## Ag2 Rb1 S1 Se3 V1 in C2
G0W0@r²SCAN (with r²SCAN's spin-orbit coupling added) results
computed least direct gap by G0W0 with spin-orbit coupling: 1.84 eV
computed excess of the least direct gap over the band gap by G0W0 with spin-orbit coupling: 0.20 eV

## C2 Nb1 Sn1 Ta2 in P63/mmc
DFT-r2SCAN results
formation energy: -0.5 eV/atom

## F2 Hf8 O15 in C2/c
DFT-r2SCAN results
formation energy: -3.8 eV/atom

## brookite (TiO2)
r²SCAN+U results
density: 4.10 g/cm³
energy above competing phases: -147 meV/atom
experiment: density = 4.14 g/cm³ (brookite, specific gravity of mineral)

## Co1 Ru3 in P63/mmc, (20-21)-oriented surface
DFT-r2SCAN results
surface energy: 2.9 J/m2

## Na3 Nb1 S4 in P-421c, (1 0 1)-oriented surface
r²SCAN+rVV10 results
ionization potential: 4.9 eV

## Zr3InC2 in P63/mmc
DFT-r2SCAN results
shear modulus: 104 GPa
Young's modulus: 253 GPa

## Mg5InAl9Te20 in I-4
r²SCAN+rVV10 results
density: 4.42 g/cm³
energy above competing phases: 0 meV/atom
cohesive energy: 3.41 eV/atom

## Ge6 Pa4 Tc7 in Im-3m
DFT-PBEsol results
computed band gap: 0.0 eV

## Bi2HgS4 in C2/m
r²SCAN+rVV10 results
magnetic moment: 0.0 μB/atom

## Cs2 Sn1 Te3 in C2/m, point defect V_Te×, in the tellurium-rich limit
HSE06+D3 results
formation energy: 0.8 eV

## Co8Ir15Zn9 in P-6m2
DFT-r2SCAN results
bulk modulus: 250 GPa